{"formula": "Co2YBGe(100) slab", "sg": "I4mm", "case": "film 5.6 angstroms in thickness", "xc": "DFT-r2SCAN", "DOS within ~0.2 eV of E_F [states/eV per atom]": 0.742}
{"formula": "ZnRh3Cr2(101) slab", "sg": "P4/mmm", "case": "film 8.5 angstroms in thickness", "xc": "HSE12s", "DOS within ~0.2 eV of E_F [states/eV per atom]": 0.304, "spin polarization P close to the Fermi level [%]": 14.98, "maximum local spin moment [Bohr magnetons]": 3.774}
{"formula": "PtSrAs(100) slab", "sg": "I4_1md", "case": "film 12.8 angstroms in thickness", "xc": "TM", "remark": "doubtful", "DOS within ~0.2 eV of E_F [states/eV per atom]": 0.436}
{"formula": "Al2Y6O(111) slab", "sg": "Fm-3m", "case": "film 16.4 angstroms in thickness", "xc": "HISS", "DOS within ~0.2 eV of E_F [states/eV per atom]": 0.819}